Compound & Space group & System & Method & Remark & Result \\
\hline
GdAu3Al7 & R-3c & - & r2SCAN & - & Au–Al nearest-neighbor distance 2.58 Å; Gd–Au nearest-neighbor distance 3.24 Å \\
W$_2$Mo & C2/m & - & r2SCAN & - & calculated E$_g$ 0.00 eV \\
HgBeS$_2$ & Pmn2$_1$ & - & r2SCAN shifted to the HSE06 gap & - & refractive index n (λ → ∞) 2.53; high-frequency dielectric constant ε$_∞$ 6.42; n at 589 nm 2.77; optical birefringence (λ → ∞) 0.228; 589 nm birefringence 0.184; direct absorption onset at α = 1 μm⁻¹ 2.22 eV \\
Mg$_8$Pt$_2$Zn & Immm & - & r2SCAN & - & formation energy -0.44 eV per atom \\
Y$_3$CuSiSe$_7$ & P6$_3$ & - & r2SCAN shifted to the HSE06 gap & - & n$_o$(589 nm) 3.01; index of refraction along c at a wavelength of 589 nm 2.91 \\
La$_3$YSb$_2$ & Ibam & 121Sb Mössbauer spectrum & r2SCAN+rVV10 & - & isomer shift at Sb nuclei (InSb standard) 1.49 mm/s; eQV_zz(Sb) -1.65 mm/s; electric field gradient V$_{zz}$ at Sb 3.77 ×10²¹ V/m²; asymmetry parameter of the electric field gradient at Sb 0.13 \\
CsYIn$_2$Cl$_6$ & R3 & - & HSE06 & - & calculated E$_g$ 4.27 eV \\
Mg$_4$Rh$_2$Bi$_5$ & P2/m & - & r2SCAN & metallic, and in good metals electrons carry most of the heat & B/G 4.76; compressional wave velocity 2.68 km/s; shear-wave speed c$_s$ 1.08 km/s; average sound velocity 1.23 km/s; characteristic Debye temperature Θ 126 K; minimal lattice thermal conductivity (k$_{min}$) 0.32 W/(m K) \\
Li$_2$CaPuCl$_8$ & P$\bar{1}$ & - & r2SCAN+U & - & μ_Pu 3.86 μ_B \\
Mo2NiRu & P4/mmm & - & r2SCAN & - & formation energy 0.00 eV per atom \\
Li$_3$LaY$_2$Se$_6$ & C2/m & - & HSE06 & - & calculated E$_g$ 2.43 eV \\
Na$_2$PmPuTe$_4$ & P2/m & - & r2SCAN+rVV10 & 4f levels left out & energy above hull (E$_{hull}$) 0.0 meV/atom; ρ$_{calc}$ 6.05 g/cc; total mag. moment w/o 4f contribution 0.00 μB per formula unit \\
HfCuGa2 & P4/mmm & - & r2SCAN & - & plasma frequency ω$_p$ 5.38 eV; r.m.s. Fermi speed 7.65 ×10⁵ m/s; ρ$_{0λ}$ product 14.0 ×10⁻¹⁶ Ω m²; min. plasma freq. 5.12 eV; highest plasma frequency ω$_p$ in any direction 5.86 eV; ρλ product along the best axis 11.3 ×10⁻¹⁶ Ω m² \\
BaRuSb2 & Cmcm & - & r2SCAN+rVV10 & - & plasma frequency ω$_p$ 3.63 eV; r.m.s. Fermi speed 4.85 ×10⁵ m/s; ρ$_{0λ}$ product 19.0 ×10⁻¹⁶ Ω m²; min. plasma freq. 2.94 eV; highest plasma frequency ω$_p$ in any direction 4.20 eV; ρλ product along the best axis 15.3 ×10⁻¹⁶ Ω m² \\
YPtAl6 & P4/mmm & - & r2SCAN & - & reflectance dip wavelength 480 nm; reflectance at the dip 56 % \\
orthorhombic NdCoO$_3$ & - & - & r2SCAN+U & - & E(VB) − E(VB−1) 0.00 eV \\